Simulation summary

We ran DFT (PBEsol) on KFe2BiAs (space group I4mm) (+2.25% biaxial strain in the (100) plane) and found that its unit-cell edge length c is 17.14 Å, its ρ is 6.759 g/cc, its mean nearest-neighbour distance is 2.612 Å, its minimum first-shell coordination distance d_min of Fe is 2.362 Å, its maximum first-shell Fe–neighbour separation r_max is 2.695 Å and its out-of-plane strain normal to (100) is -4.204 %. When orthorhombic HFeO₂ (space group No. 31) ([100]–[001] shear strain: +2.25%) is calculated with DFT (LDA), the electronic density of states near the Fermi level (within about 0.2 eV) is 0.516 states/eV per atom, the spin polarization near the Fermi level is -99.39 %, the maximum spin magnetic moment on a single atom is 0.909 μB, the strain energy is 1.437 meV atom⁻¹ and the shear stress is 2.826 GPa. When unstrained HFeO2 (α (goethite), Pnma) is measured, the ordered moment is 4 μB (for Fe). When SnGeSe4 (space group P-3m1) (+2.4% uniaxial strain along [0001], other dimensions held) is calculated with r²SCAN+D3(BJ), the theoretical lowest direct band-gap energy E_dir is 0.678 eV. We ran DFT (PBEsol) on WTeO6 (space group P4/mmm) (at 10 GPa) and found that its electronic density of states near the Fermi level (within about 0.2 eV) is 0.042 states/eV per atom. We ran DFT (PBE) on rhombohedral Pb₂HgGa₂O₆ (space group No. 166) and found that its theoretical lowest direct band-gap energy E_dir is 1.554 eV. We ran PET-OMat-S (machine-learned potential) on trigonal Li₂FeP₂Te₆ (space group No. 149) and found that its lowest zone-center optical phonon frequency (negative if imaginary) is 36.51 cm^-1. When trigonal B₂NAs (space group No. 156) is calculated with PET-OMat-S (machine-learned potential), the Voigt–Reuss–Hill shear modulus is 76.45 GPa, the E_VRH is 199.8 GPa, the elastic constant C11 is 229.5 GPa, the elastic constant C12 is 145.8 GPa, the elastic constant C13 is 89.66 GPa and the elastic constant C33 is 481.8 GPa. We ran WC on cubic perovskite BaGeO₃ (space group No. 221) (initial structure: C2/m) and found that its mean atomic volume is 12 A^3/atom. When trigonal Al₄TeSeS₂ (space group No. 156) ((0001) in-plane biaxial strain of +1.5%) is calculated with DFT (LDA), the mean atomic volume is 24 A^3/atom. We ran EAM (force field) on orthorhombic Pt₂AuAg (space group No. 25) (remark: without LO-TO splitting) and found that its top zone-centre optical mode is 193 cm^-1. We ran vdW-DF-C09 on monoclinic MnNiP₂S₆ (space group No. 5) ((001) in-plane biaxial strain of -2.4%) and found that its maximum spin magnetic moment on a single atom is 4.149 μB. When SmYFe6 (space group R3m) is calculated with DFT (PBE), the mean atomic volume is 16 A^3/atom. We ran DFT (PBE) on HfWO5 (space group Pmn21) (+2% biaxial strain in the (010) plane, other dimensions held) and found that its mean nearest-neighbour distance is 1.917 Å, its minimum first-shell coordination distance d_min of Hf is 1.990 Å and its maximum first-shell Hf–neighbour separation r_max is 2.233 Å. We ran DFT (PBEsol) on rhombohedral Hf₂Mo₃C₅ (space group No. 166) and found that its mean atomic volume is 11 A^3/atom. When orthorhombic Re₃Ga (space group No. 63) is calculated with DFT (PBEsol), the electronic density of states near the Fermi level (within about 0.2 eV) is 0.550 states/eV per atom. When TaNbVN3 (space group P3m1) (+1.5% uniaxial strain along [0001]) is calculated with DFT (LDA) (remark: doubtful), the electronic density of states near the Fermi level (within about 0.2 eV) is 0.112 states/eV per atom.